First-principles data

We ran DFT (r2SCAN) on the point defect Br_Te (site 1 of 3) in VPd3Te8 (C2/m) (1 out of 24) (remark: not the ground state) and found that its substitution energy is -0.6 eV. When the point defect Sn_Zr in Zr2S (P6_3/mmc) (1 out of 16) is calculated with PET-OMat-S (machine-learned potential), the substitution energy is 0.9 eV.